Simulation summary

Br diffusion in bulk Rh; r2SCAN (remark: this method missed its lab check); overall diffusion activation energy (migration plus any defect formation): 2.88 eV
fluorinated wurtzite ZnO(10-10) with 11.9 F/nm², ligand transfer F* + SiHCl(CH3)2 → Cl* + SiHF(CH3)2, which hands Cl to a top Zn atom (originally bonded to 4 F and 1 O), surface unit cell of 1.34 nm²; ωB97M-V//r²SCAN+rVV10 (remark: r2SCAN+rVV10 missed its lab check on barriers; a lower path may exist; a more strongly bound state lies off this path; the surface is metastable, as it has a lower form); overall barrier including desorption (largest rise from any state to a later one): 0.53 eV
transition state of boron in-diffusion at the (110) surface of copper, B coverage 1.8 atoms/nm², between the most stable surface site and the most stable subsurface site up to 2.15 Å deep; rev-vdW-DF2 (remark: the saddle leads to a state with a displaced host atom); maximum relaxation distance of any host atom: 1.01 Å; strain energy in the host matrix: 0.75 eV
(0001)-oriented wurtzite-type Al0.67Sc0.33N between Ru(0001) electrodes at zero bias, 8 cation planes thick, ordered alloy with zigzag chains of the rarer cation, hcp Ru strained to fit the film, abrupt single-domain model, with 2/3 N added for each outermost cation at its top interface; LDA on r²SCAN+rVV10 geometries (remark: not checked against measurements); polarisation-induced change in mean electron barrier Δφ_n (both interfaces, up state minus down state): -0.21 eV; areal energy difference ΔE/A (polarised up minus polarised down): -1.90 J m⁻²
the aqueous cleavage of the Si-Ge bond of SiH(GeH3)F-GeH3 (a cluster model of SiGe) by HF, 3 further explicit waters, etchant at 1 mol/L, associative path; r²SCAN-D4/SMD//B3LYP-D4 (remark: this method missed its lab check; ωB97M-V's barriers for Ge and SiGe are far above those from measured etch rates); largest free energy barrier at 25 °C measured from the reactants or any preceding minimum: 68.3 kJ mol⁻¹; log10 of the Eyring rate constant per bond (s⁻¹) at 25 °C and 1 M etchant: 0.8
zirconium(IV) silicate (ZrSiO4) (space group I4_1/amd), zirconium vacancy, charge -1, spin 1/2, about C1 symmetry, nucleus: Si with 4 O at 1.61 to 1.70 Å, 1.7 Å from the atom with the most spin; HSE06 (remark: this charge is never the stable one; the state is in doubt; the isotropic part lacks core polarization); smallest-magnitude principal value of the ²⁹Si hyperfine tensor: 30.8 MHz; intermediate-magnitude principal value of the ²⁹Si hyperfine tensor: 33.5 MHz; largest-magnitude principal component of A(²⁹Si): 34.3 MHz
fluorinated anatase TiO2(101) surface holding 5.2 bridging and 5.2 terminal F per nm², C atom (bonded to O and 2 C; one of 2 alike) of intact adsorbed acetylacetone (enol), θ = 0.86 nm⁻²; r²SCAN+rVV10 (remark: a bond of the surface opens); r(C-O): 1.26 Å; minimum C–C bond length: 1.42 Å; maximum C–C bond length: 1.49 Å; height relative to the topmost heavy atom of the surface before adsorption: 1.3 Å
adsorbed COOH on Ir(111) (cyclopentadienyl precoverage 1.9 nm⁻²), 1.61 nm² surface supercell; rev-vdW-DF2 (remark: the layer has a lower arrangement that the search missed); net Bader charge of the adsorbate: -0.35 e; work-function difference between the surface with and without the adsorbate: 0.11 eV; highest harmonic vibrational frequency of the adsorbate: 3508 cm^-1